Computed values

Q: What does r2SCAN give for RbMo2HgSb5 (space group I4/mcm, #140)?
A: The volume is 28.6 Å³/atom.

Task: estimate the r2SCAN result for Sn4Os3O14 (space group Pnnm).
Answer: largest atomic moment 0.73 μB and magnetisation 0.00 T